Computed values

Zn2Si2As3P (Fmm2), temperature: 300, doping: 18
functional: r2SCAN
conductivity mass with 10¹⁸ electrons per cm³ at 300 K: 0.20 mₑ
complexity factor with 10¹⁸ electrons per cm³ at 300 K: 1.8
peak power factor with electrons at 300 K for 10 fs along the best axis: 22.7 μW/(cm K²)
conductivity mass with 10¹⁸ holes per cm³ at 300 K: 0.29 mₑ
complexity factor with 10¹⁸ holes per cm³ at 300 K: 2.5
peak power factor with holes at 300 K for 10 fs along the best axis: 12.4 μW/(cm K²)

ScTeI (#11)
functional: r²SCAN+D4
distance from the holes' edge to the other spin's: 0.00 eV

TlNaRb2I6 (#225)
functional: r²SCAN+rVV10
volume: 43 Å³ per atom

Li2CN2 (#166)
functional: HSE06
computed band gap: 5.2 eV

TlVOF4 (P21/c)
functional: r²SCAN+rVV10
magnetic moment: 0.0 μB per atom

CuI (#12)
functional: HSE06+D3
formation energy: -0.2 eV per atom
experiment: CuI (marshite, F-43m): formation enthalpy -67.8 kJ/mol, or -0.351 eV/atom (298 K)

B2 YZn (Pm-3m)
functional: r2SCAN
width of the hyperbolic range of photon energy: 0.00 eV
least plasma energy over polarisations: 4.45 eV
plasmonic quality −ε1/ε2 at 633 nm: 0.00
reflectance at 633 nm: 50 %

TlAuCl4 (C2/c), gap: HSE06, wavelength: 589, thickness: 500
functional: r²SCAN+rVV10 with independent particles and HSE06's gap, where absorption reaches 1 per μm
photon energy at which absorption reaches 1 per μm: 2.60 eV

CrVB2 (#38)
functional: r2SCAN
volume: 9 Å³ per atom

ScGe2Cl6F (P-6m2)
functional: evGW0
computed band gap: 3.4 eV

Ga2CuSe3I (#8)
functional: r²SCAN+rVV10 with independent particles and HSE06's gap, where absorption reaches 1 per μm
remark: 0.34 eV above the gap
photon energy at which absorption reaches 1 per μm: 1.96 eV

CaAu (Cmcm)
functional: linear response in PBEsol
electron-phonon coupling λ: 0.30

Rh2Se3 (#167)
functional: r2SCAN
bulk modulus: 128 GPa

PaSb2 (#129)
functional: r²SCAN+rVV10
formation energy: -0.6 eV per atom

orthorhombic Bi2Se3 (#62), gap: G0W0, wavelength: 589, thickness: 500
functional: G₀W₀@r²SCAN (with r²SCAN's spin-orbit coupling added)
computed band gap with spin-orbit coupling: 1.06 eV
computed excess of the least direct gap over the band gap with spin-orbit coupling: 0.00 eV
experiment: Bi2Se3 (tetradymite, R-3m): band gap 0.27 eV (298 K)

SnCaTe2 (#129)
functional: r²SCAN+rVV10
remark: without LO-TO splitting
highest zone-center phonon: 169 cm⁻¹